Calculated properties

orthorhombic tridymite (silica) (C222_1), under uniaxial strain of -1% in the [010] direction
functional: Tersoff (force field)
energy relative to the unstrained cell: 0.434 meV/atom
uniaxial stress, positive in tension: -0.840 GPa

ordered Cd0.5Zn0.5Ga2O4 (F-43m), +3% uniaxial deformation along [001], cell otherwise fixed
functional: GFN1-xTB (tight binding)
energy relative to the unstrained cell: 3.482 meV/atom
uniaxial stress, positive in tension: 3.059 GPa